Computed values

amorphous InGaZnO4 of low density (5.24 g/cm³), O atom (bonded to 3 In at 2.09 to 2.21 Å), defect-free, quenched sample 3 by LAK on r2SCAN geometries (remark: such values missed their lab check; a learned potential made the glass) → ¹⁷O quadrupolar coupling constant C_Q 5.15 MHz
quartz (SiO2) (space group P3_221, #154), Si vacancy complexed with a H interstitial (V_Si–H_i), charge 0, spin 1/2, about C1 symmetry, nucleus: H with 1 O at 0.96 Å, part of the defect, 2.45 Å from the atom with the most spin by PBEsol on HSE06 geometries → isotropic ¹H HFCC a_iso 0.06 MHz, electron–nuclear dipolar coupling A_dip of ¹H (A∥ = A_iso + 2A_dip) 4.75 MHz, net spin within the atom's Voronoi cell 0.000 electrons
monoclinic HfO2 with a fluorinated (001) face carrying bridging fluorine at an areal density of 7.6 nm⁻², C atom (in C3H9Si; bonded to 3 H and Si; C-Si 1.86 Å; one of 2 alike) of reacted SiMe3Cl (split into C3H9Si (on O) and Cl (on Hf)), adsorbate coverage of 0.95 per nm² by r2SCAN on r2SCAN+rVV10 geometries (remark: one of several forms of this termination; the surface is metastable, as it has a lower form; other products may be lower) → Bader charge on C in the ground state -0.80 e, q_Bader(C) with the core hole (hole charge included) -1.42 e, Bader electron gain ΔN of the adsorbate in response to core ionization (overestimates the transferred charge) 0.12